First-principles data

## Bi2Sb2S3Te3 (Cm, No. 8), Sn(Bi) defect (next to 6 S), 1/6 substitution
MACE-MPA-0+D3(BJ) (machine-learned potential) results
substitution energy: -0.04 eV

## B20 AuBe, (001) surface, 11.6 Å slab
GGA-PBEsol results
work function: 4.83 eV

## Hf2GeSiO8 (I-4m2, No. 119), neutral V(Hf) defect (site 1 of 2), 36-atom simulation cell, with respect to the elemental phases
rSCAN results
remark: doubtful: it includes the strain energy of another functional's geometry
formation energy: 19.86 eV

## HfZrO4 (HZO) (Cmmm, No. 65), In(Zr) defect, 1/4 substitution
GGA-PBEsol results
substitution energy: 7.62 eV

## MnFe2Al (Immm, No. 71), biaxially strained by +0.75% in the (100) plane ({110} in cubic notation)
LAK results
remark: doubtful: the moment doesn't fit the electron count, so bands are partly filled on this k-mesh
largest spin moment on one atom: 3.575 μB

## ferroelectric LN (R3c, No. 161), (11-20) surface, 7.7 Å slab
r²SCAN results
surface energy: 1.30 J/m2

## W3MoGeSi7 (I4mm, No. 107), neutral V(Si) defect (next to 1 Ge, 4 Si and 5 W), 24-atom simulation cell, with respect to the elemental phases
PET-MAD-S 1.6 (machine-learned potential) results
formation energy: 1.80 eV

## Ge2As2Te5 (P-3m1, No. 164), neutral Te(Ge) defect, 36-atom simulation cell, with respect to the elemental phases
rVV10 results
formation energy: 1.05 eV

## WMoO6 (Pm), sheet, 1 layer
rev-vdW-DF2 results
formation energy: -2.12 eV/atom

## body-centered cubic molybdenum, (311) surface, 6.6 Å slab
spline MEAM (force field) results
surface energy: 3.07 J/m2
measured: Mo (Im-3m): mean surface energy = 1.96 J/m² (solid at melting point)

## Fe6AlAsN2 (I-42m, No. 121), neutral Al(Fe) defect (13-fold site), 40-atom simulation cell, with respect to the elemental phases
GGA-PBEsol results
remark: doubtful: it includes the strain energy of another functional's geometry
formation energy: 0.66 eV

## CdHg2Te3 (C2, No. 5), Bi(Te) defect (2-fold site), 16.7% Bi-doped
GGA-PBEsol results
calculated gap between filled and empty levels: 0.000 eV